DFT results

Q: What does r2SCAN+U give for RbBaCrF6 in Imma?
A: The m_e* (DOS) is 2.3 m_0, the effective density of states in the conduction band at 300 K is 9e+19 cm⁻³, the energy offset of the next same-spin conduction band is 1.26 eV, the energy of the opposite-spin conduction band minimum above the CBM is 1.34 eV, the hole DOS mass m_dh is 25 m_0 and the N_v at 300 K is 3.2e+21 cm⁻³.

Task: estimate the r2SCAN+rVV10 result for AgPSe₃ in C2/m.
Answer: m_e* (DOS) 1.3 m_0, effective density of states in the conduction band at 300 K 3.8e+19 cm⁻³, energy offset of the second conduction band from the first 0.55 eV, valence-band hole effective mass 0.81 m_0, hole DOS mass m_dh 3.0 m_0 and N_v at 300 K 1.3e+20 cm⁻³

Task: estimate the r2SCAN+rVV10 result for C₁₈H₁₀Br₂N₂O₄ in P2₁/c.
Answer: m_e* (DOS) 8.2 m_0, effective density of states in the conduction band at 300 K 5.9e+20 cm⁻³, energy offset of the second conduction band from the first 0.00 eV, valence-band hole effective mass 4.4 m_0, hole DOS mass m_dh 7.8 m_0 and N_v at 300 K 5.5e+20 cm⁻³

Task: estimate the r2SCAN+rVV10 result for BaLaInSe4 in P21/m.
Answer: m_e* (DOS) 0.52 m_0, effective density of states in the conduction band at 300 K 9.5e+18 cm⁻³, energy offset of the second conduction band from the first 0.88 eV, valence-band hole effective mass 0.62 m_0, hole DOS mass m_dh 1.2 m_0 and N_v at 300 K 3.4e+19 cm⁻³

Q: What does r2SCAN give for SnCdCs₂O₄ in I4̄?
A: The m_e* (DOS) is 0.37 m_0, the effective density of states in the conduction band at 300 K is 5.7e+18 cm⁻³, the energy offset of the second conduction band from the first is 3.10 eV, the valence-band hole effective mass is 4.4 m_0, the hole DOS mass m_dh is 5.5 m_0 and the N_v at 300 K is 3.3e+20 cm⁻³.

Q: What does r2SCAN+rVV10 give for ZnK₂SbH in P2₁/m?
A: The m_e* (DOS) is 2.9 m_0, the effective density of states in the conduction band at 300 K is 1.2e+20 cm⁻³, the energy offset of the second conduction band from the first is 0.00 eV, the valence-band hole effective mass is 0.97 m_0, the hole DOS mass m_dh is 8.0 m_0 and the N_v at 300 K is 5.7e+20 cm⁻³.

Task: estimate the r2SCAN+U result for CrIn₂SrF₈ in P1̄.
Answer: m_e* (DOS) 0.55 m_0, effective density of states in the conduction band at 300 K 1e+19 cm⁻³, energy offset of the next same-spin conduction band 1.34 eV, energy of the opposite-spin conduction band minimum above the CBM 0.05 eV, valence-band hole effective mass 22 m_0 and hole DOS mass m_dh 9.0 m_0

Task: estimate the r2SCAN+rVV10 result for PbSr₃H₂ in Cmcm.
Answer: m_e* (DOS) 0.32 m_0, effective density of states in the conduction band at 300 K 4.6e+18 cm⁻³, energy offset of the second conduction band from the first 0.62 eV, valence-band hole effective mass 0.67 m_0, hole DOS mass m_dh 1.2 m_0 and N_v at 300 K 3.2e+19 cm⁻³

Task: estimate the r2SCAN result for Cs2SiH4F2 in C2/m.
Answer: m_e* (DOS) 1.1 m_0, effective density of states in the conduction band at 300 K 3.1e+19 cm⁻³, energy offset of the second conduction band from the first 0.60 eV, valence-band hole effective mass 1.9 m_0, hole DOS mass m_dh 2.4 m_0 and N_v at 300 K 9.6e+19 cm⁻³

Q: What does r2SCAN give for N₂H₁₀In₂B₂P₄O₁₈ in P1̄?
A: The m_e* (DOS) is 0.61 m_0, the effective density of states in the conduction band at 300 K is 1.2e+19 cm⁻³, the energy offset of the second conduction band from the first is 1.17 eV, the valence-band hole effective mass is 6.6 m_0, the hole DOS mass m_dh is 8.3 m_0 and the N_v at 300 K is 6e+20 cm⁻³.

Q: What does r2SCAN give for LaPu2N4 in Cmc21?
A: The m_e* (DOS) is 0.98 m_0, the effective density of states in the conduction band at 300 K is 2.4e+19 cm⁻³, the energy offset of the next same-spin conduction band is 0.19 eV, the energy of the opposite-spin conduction band minimum above the CBM is 0.51 eV, the valence-band hole effective mass is 3.2 m_0 and the hole DOS mass m_dh is 5.2 m_0.

Task: estimate the r2SCAN result for Au₂Cs₃F in Cmcm.
Answer: m_e* (DOS) 1.9 m_0, effective density of states in the conduction band at 300 K 6.4e+19 cm⁻³, energy offset of the second conduction band from the first 0.00 eV, valence-band hole effective mass 1.3 m_0, hole DOS mass m_dh 2.0 m_0 and N_v at 300 K 7.3e+19 cm⁻³

Task: estimate the r2SCAN+U result for Sc₃MnO₇ in P2₁.
Answer: m_e* (DOS) 20 m_0, effective density of states in the conduction band at 300 K 2.2e+21 cm⁻³, energy offset of the next same-spin conduction band 0.00 eV, valence-band hole effective mass 3.5 m_0, hole DOS mass m_dh 5.1 m_0 and N_v at 300 K 2.9e+20 cm⁻³

Q: What does r2SCAN give for α-LiUO2(AsO4) in P-1?
A: The m_e* (DOS) is 22 m_0, the effective density of states in the conduction band at 300 K is 2.6e+21 cm⁻³, the energy offset of the second conduction band from the first is 0.05 eV, the valence-band hole effective mass is 22 m_0, the hole DOS mass m_dh is 11 m_0 and the N_v at 300 K is 9.6e+20 cm⁻³.

Q: What does r2SCAN give for TlPuAs₂O₈ in C2/m?
A: The m_e* (DOS) is 22 m_0, the effective density of states in the conduction band at 300 K is 2.7e+21 cm⁻³, the energy offset of the next same-spin conduction band is 0.19 eV, the energy of the opposite-spin conduction band minimum above the CBM is 0.53 eV, the valence-band hole effective mass is 3.5 m_0 and the hole DOS mass m_dh is 4.2 m_0.

Task: estimate the r2SCAN+rVV10 result for C₂₆H₃₆Cd₂N₂Se₆ in P1̄.
Answer: m_e* (DOS) 4.6 m_0, effective density of states in the conduction band at 300 K 2.5e+20 cm⁻³, energy offset of the second conduction band from the first 0.05 eV, valence-band hole effective mass 4.4 m_0, hole DOS mass m_dh 6.8 m_0 and N_v at 300 K 4.5e+20 cm⁻³

Q: What does r2SCAN give for Au₇P₁₀I in P3̄1m?
A: The m_e* (DOS) is 0.53 m_0, the effective density of states in the conduction band at 300 K is 9.7e+18 cm⁻³, the energy offset of the second conduction band from the first is 1.13 eV, the valence-band hole effective mass is 0.67 m_0, the hole DOS mass m_dh is 3.3 m_0 and the N_v at 300 K is 1.5e+20 cm⁻³.

Q: What does r2SCAN give for orthorhombic CsH₂AsO₄?
A: The m_e* (DOS) is 0.51 m_0, the effective density of states in the conduction band at 300 K is 9.2e+18 cm⁻³, the energy offset of the second conduction band from the first is 2.14 eV, the valence-band hole effective mass is 13 m_0, the hole DOS mass m_dh is 10 m_0 and the N_v at 300 K is 7.9e+20 cm⁻³.

Q: What does r2SCAN+U give for LiCo(CO3)2 in R-3?
A: The m_e* (DOS) is 18 m_0, the effective density of states in the conduction band at 300 K is 1.9e+21 cm⁻³, the energy offset of the second conduction band from the first is 0.09 eV, the valence-band hole effective mass is 3.1 m_0, the hole DOS mass m_dh is 13 m_0 and the N_v at 300 K is 1.2e+21 cm⁻³.

Task: estimate the r2SCAN result for K3AgMo2O8 in P-3m1.
Answer: m_e* (DOS) 14 m_0, effective density of states in the conduction band at 300 K 1.3e+21 cm⁻³, energy offset of the second conduction band from the first 0.01 eV, valence-band hole effective mass 24 m_0, hole DOS mass m_dh 19 m_0 and N_v at 300 K 2.1e+21 cm⁻³

Q: What does r2SCAN+U+rVV10 give for SnMnPb₂Cl₈ in P2/m?
A: The m_e* (DOS) is 2.3 m_0, the effective density of states in the conduction band at 300 K is 9e+19 cm⁻³, the energy offset of the next same-spin conduction band is 0.04 eV, the valence-band hole effective mass is 1.7 m_0, the hole DOS mass m_dh is 2.5 m_0 and the N_v at 300 K is 9.7e+19 cm⁻³.

Q: What does r2SCAN+rVV10 give for C₂₆H₂₀B₂Cl₂N₄O₄ in P1̄?
A: The m_e* (DOS) is 9.5 m_0, the effective density of states in the conduction band at 300 K is 7.3e+20 cm⁻³, the energy offset of the second conduction band from the first is 1.89 eV, the valence-band hole effective mass is 4.0 m_0, the hole DOS mass m_dh is 5.1 m_0 and the N_v at 300 K is 2.9e+20 cm⁻³.

Task: estimate the r2SCAN+U+rVV10 result for AuNiCs₂Br₆ in I4/mmm.
Answer: m_e* (DOS) 5.1 m_0, effective density of states in the conduction band at 300 K 2.9e+20 cm⁻³, energy offset of the next same-spin conduction band 0.50 eV, valence-band hole effective mass 0.47 m_0, hole DOS mass m_dh 1.7 m_0 and N_v at 300 K 5.5e+19 cm⁻³

Task: estimate the r2SCAN result for Ca₂LiIO₆ in R3̄.
Answer: m_e* (DOS) 0.93 m_0, effective density of states in the conduction band at 300 K 2.3e+19 cm⁻³, energy offset of the second conduction band from the first 2.67 eV, valence-band hole effective mass 3.2 m_0, hole DOS mass m_dh 7.7 m_0 and N_v at 300 K 5.4e+20 cm⁻³

Task: estimate the r2SCAN+rVV10 result for Tl₂FrCl₃ in I4/mmm.
Answer: m_e* (DOS) 2.4 m_0, effective density of states in the conduction band at 300 K 9.3e+19 cm⁻³, energy offset of the second conduction band from the first 0.00 eV, valence-band hole effective mass 0.96 m_0, hole DOS mass m_dh 2.2 m_0 and N_v at 300 K 8e+19 cm⁻³

Task: estimate the r2SCAN result for BiGaIr₂Nb₂ in I4̄2d.
Answer: m_e* (DOS) 0.44 m_0, effective density of states in the conduction band at 300 K 7.4e+18 cm⁻³, energy offset of the second conduction band from the first 0.00 eV, valence-band hole effective mass 0.72 m_0, hole DOS mass m_dh 1.4 m_0 and N_v at 300 K 4.1e+19 cm⁻³

Task: estimate the r2SCAN result for BaErReN4 in P21/m.
Answer: m_e* (DOS) 3.0 m_0, effective density of states in the conduction band at 300 K 1.3e+20 cm⁻³, energy offset of the second conduction band from the first 0.40 eV, valence-band hole effective mass 2.2 m_0, hole DOS mass m_dh 3.9 m_0 and N_v at 300 K 1.9e+20 cm⁻³

Task: estimate the r2SCAN result for CsUTaO6 in Imma.
Answer: m_e* (DOS) 22 m_0, effective density of states in the conduction band at 300 K 2.6e+21 cm⁻³, energy offset of the second conduction band from the first 0.00 eV, valence-band hole effective mass 2.6 m_0, hole DOS mass m_dh 5.9 m_0 and N_v at 300 K 3.6e+20 cm⁻³

Q: What does r2SCAN+rVV10 give for HfAg₂Rb₂Se₄ in C222?
A: The m_e* (DOS) is 0.35 m_0, the effective density of states in the conduction band at 300 K is 5.3e+18 cm⁻³, the energy offset of the second conduction band from the first is 0.76 eV, the valence-band hole effective mass is 0.89 m_0, the hole DOS mass m_dh is 2.8 m_0 and the N_v at 300 K is 1.1e+20 cm⁻³.

Q: What does r2SCAN give for VMg₂N₃ in C2/c?
A: The m_e* (DOS) is 2.2 m_0, the effective density of states in the conduction band at 300 K is 8e+19 cm⁻³, the energy offset of the second conduction band from the first is 0.77 eV, the valence-band hole effective mass is 0.54 m_0, the hole DOS mass m_dh is 0.59 m_0 and the N_v at 300 K is 1.1e+19 cm⁻³.

Task: estimate the r2SCAN+rVV10 result for TlMgSbS3 in P21/m.
Answer: m_e* (DOS) 1.8 m_0, effective density of states in the conduction band at 300 K 6.1e+19 cm⁻³, energy offset of the second conduction band from the first 0.24 eV, valence-band hole effective mass 0.50 m_0, hole DOS mass m_dh 0.62 m_0 and N_v at 300 K 1.2e+19 cm⁻³

Task: estimate the r2SCAN result for K3NaBe2H8 in P-3m1.
Answer: m_e* (DOS) 0.93 m_0, effective density of states in the conduction band at 300 K 2.3e+19 cm⁻³, energy offset of the second conduction band from the first 0.75 eV, valence-band hole effective mass 1.9 m_0, hole DOS mass m_dh 2.3 m_0 and N_v at 300 K 8.7e+19 cm⁻³